DFT results

According to r2SCAN+rVV10, averaged at 300 K, Li3PbSb3Te7 [R3] has an average hole effective mass of 0.37 m_0.